First-principles data

crystal; system; method; remark; result
InGaZnO4 (amorphous, quench rate = 270 K/ps); "Ga atom (neighbours O at 1.84, 1.91 and 1.96 Å; H at 1.56 Å; nearest metal Zn at 3.02 Å; 1.56 Å from the defect) at interstitial H (charge -1; as H on metal; nearest metals Ga at 1.6 Å, Zn at 2.5 Å, Zn at 2.8 Å, Ga at 3.1 Å and Ga at 3.2 Å)"; r2SCAN; "such values missed their lab check; a learned potential made the glass; usually not the lowest form at this charge"; "⁷¹Ga quadrupolar coupling constant C_Q -29.3 MHz; electric-field-gradient (EFG) asymmetry η 0.18"
amorphous GaZnO_x (Ga/Zn = 1/1); "Ga atom (bonded to 4 O; 2.37 Å from the defect) at interstitial H (charge +1; as a hydroxyl; nearest metals Ga at 2.4 Å, Ga at 2.4 Å, Ga at 2.9 Å, Ga at 3.1 Å and Ga at 3.7 Å)"; HSE06 on r2SCAN geometries; "such values missed their lab check; a learned potential made the glass; the sign means little, as η is near 1"; ⁷¹Ga quadrupolar coupling constant C_Q -8.6 MHz
amorphous In-Ga-Zn oxide (In:Ga:Zn = 2:1:3); "Ga atom (bonded to 4 O; to 5 O without the defect; 2.28 Å from the defect) at an O vacancy holding one H (charge +1; as H on metal; the missing O was bonded to 1 In, 2 Ga and 1 Zn; nearest metals Ga at 1.8 Å, Zn at 2.0 Å, Ga at 2.3 Å, In at 2.6 Å and In at 3.3 Å)"; LAK on r2SCAN geometries; "such values missed their lab check; a learned potential made the glass"; ⁷¹Ga quadrupolar coupling constant C_Q -27.4 MHz
amorphous In-Ga-Zn oxide (In:Ga:Zn = 2:2:1); Ga atom (bonded to 4 O at 1.81 to 1.91 Å) (the lower in coupling of 2 such), defect-free, quenched sample 8; r2SCAN with semicore states; "such values missed their lab check; a learned potential made the glass"; ⁷¹Ga quadrupolar coupling constant C_Q -25.0 MHz
amorphous InGaO_x (In/Ga = 1/1); "Ga atom (neighbours O at 1.90, 1.96, 1.99 and 2.17 Å; H at 1.67 Å; nearest metal Ga at 3.05 Å; 1.67 Å from the defect) at an O vacancy holding one H (charge +1; as H on metal; the missing O was bonded to 1 In and 2 Ga; nearest metals Ga at 1.8 Å, Ga at 2.2 Å, In at 2.5 Å, Ga at 2.8 Å and In at 3.6 Å)"; LAK on r2SCAN geometries; "such values missed their lab check; a learned potential made the glass"; "⁷¹Ga quadrupolar coupling constant C_Q 16.7 MHz; electric-field-gradient (EFG) asymmetry η 0.83"
amorphous In-Ga-Zn oxide (In:Ga:Zn = 1:2:1); "Ga atom (bonded to 4 O; to 5 O without the defect; 3.72 Å from the defect) at interstitial H (charge +1; as a hydroxyl; nearest metals Zn at 2.5 Å, Zn at 2.5 Å, Zn at 2.5 Å, Ga at 3.2 Å and Ga at 3.2 Å)"; r2SCAN; "such values missed their lab check; a learned potential made the glass"; "⁷¹Ga quadrupolar coupling constant C_Q 25.6 MHz; electric-field-gradient (EFG) asymmetry η 0.57"
amorphous indium gallium zinc oxide with an atomic ratio of In:Ga:Zn = 4:2:3; "Ga atom (bonded to 4 O; 3.03 Å from the defect) at an O vacancy holding one H (charge +1; as H on metal; the missing O was bonded to 1 In, 1 Ga and 2 Zn; nearest metals Zn at 1.9 Å, Zn at 2.0 Å, Ga at 2.9 Å, Ga at 3.0 Å and In at 3.7 Å)"; r2SCAN; "such values missed their lab check; a learned potential made the glass; includes a lasting rearrangement of the glass"; "⁷¹Ga quadrupolar coupling constant C_Q 16.5 MHz; electric-field-gradient (EFG) asymmetry η 0.86"
amorphous GaZnO_x (Ga/Zn = 5/1); "Ga atom (bonded to 4 O; 3.75 Å from the defect) at an O vacancy holding two H (charge +2; as one H on metal and a hydroxyl; the missing O was bonded to 3 Ga; nearest metals Ga at 1.8 Å, Ga at 1.9 Å, Ga at 2.2 Å, Ga at 3.4 Å and Ga at 3.7 Å)"; r2SCAN; "such values missed their lab check; a learned potential made the glass"; "⁷¹Ga quadrupolar coupling constant C_Q -18.2 MHz; electric-field-gradient (EFG) asymmetry η 0.63"
non-crystalline Ga2O3; "Ga atom (bonded to 5 O; 3.44 Å from the defect) at an O vacancy (charge 0; the missing O was bonded to 3 Ga; nearest metals Ga at 1.5 Å, Ga at 1.6 Å, Ga at 2.2 Å, Ga at 3.4 Å and Ga at 3.5 Å)"; HSE06 on r2SCAN geometries; "such values missed their lab check; a learned potential made the glass"; ⁷¹Ga quadrupolar coupling constant C_Q 15.3 MHz
amorphous indium gallium zinc oxide with an atomic ratio of In:Ga:Zn = 1:3:2; Ga atom (bonded to 4 O at 1.77 to 1.89 Å), melt-quench model no. 5, without defects; LAK on r2SCAN geometries; "such values missed their lab check; a learned potential made the glass"; ⁷¹Ga quadrupolar coupling constant C_Q -20.2 MHz
amorphous GaZnO_x (Ga/Zn = 1/2); "Ga atom (with a share of the trapped electrons; neighbours O at 1.90, 2.01 and 2.06 Å; nearest metal Zn at 2.57 Å; 1.47 Å from the defect) at an O vacancy (charge 0; the missing O was bonded to 1 Ga and 2 Zn; nearest metals Ga at 1.5 Å, Zn at 1.6 Å, Zn at 2.0 Å, Ga at 3.1 Å and Zn at 3.6 Å)"; r2SCAN; "such values missed their lab check; a learned potential made the glass"; "⁷¹Ga quadrupolar coupling constant C_Q -29.6 MHz; electric-field-gradient (EFG) asymmetry η 0.11"
amorphous InGaO_x (In/Ga = 1/5); "Ga atom (bonded to 5 O; 3.52 Å from the defect) at interstitial H (charge +1; as a hydroxyl; nearest metals Ga at 2.4 Å, Ga at 2.5 Å, In at 2.7 Å, Ga at 2.8 Å and Ga at 3.0 Å)"; r2SCAN; "such values missed their lab check; a learned potential made the glass"; "⁷¹Ga quadrupolar coupling constant C_Q 19.6 MHz; electric-field-gradient (EFG) asymmetry η 0.75"
amorphous GaZnO_x (Ga/Zn = 2/1); Ga atom (bonded to 4 O at 1.80 to 1.89 Å) (the lower in coupling of 2 such), melt-quench model no. 2, without defects; r2SCAN with semicore states; "such values missed their lab check; a learned potential made the glass"; ⁷¹Ga quadrupolar coupling constant C_Q -25.7 MHz
amorphous In-Ga-Zn oxide (In:Ga:Zn = 4:1:1); Ga atom (bonded to 5 O at 1.83 to 2.13 Å), defect-free, quenched sample 2; HSE06 on r2SCAN geometries; "such values missed their lab check; a learned potential made the glass"; ⁷¹Ga quadrupolar coupling constant C_Q -26.1 MHz
amorphous InGaO_x (In/Ga = 1/2); "Ga atom (bonded to 5 O; to 6 O without the defect; 2.42 Å from the defect) at an O vacancy holding one H (charge +1; as H on metal; the missing O was bonded to 1 In and 3 Ga; nearest metals Ga at 2.1 Å, Ga at 2.1 Å, In at 2.2 Å, Ga at 2.4 Å and Ga at 3.2 Å)"; HSE06 on r2SCAN geometries; "such values missed their lab check; a learned potential made the glass"; ⁷¹Ga quadrupolar coupling constant C_Q -20.2 MHz
amorphous indium gallium zinc oxide with an atomic ratio of In:Ga:Zn = 2:1:1; "Ga atom (bonded to 4 O; 3.01 Å from the defect) at interstitial H (charge -1; as H on metal; nearest metals Zn at 1.7 Å, Zn at 1.7 Å, In at 2.5 Å, Ga at 3.0 Å and Zn at 3.2 Å)"; HSE06 on r2SCAN geometries; "such values missed their lab check; a learned potential made the glass; usually not the lowest form at this charge"; ⁷¹Ga quadrupolar coupling constant C_Q 25.7 MHz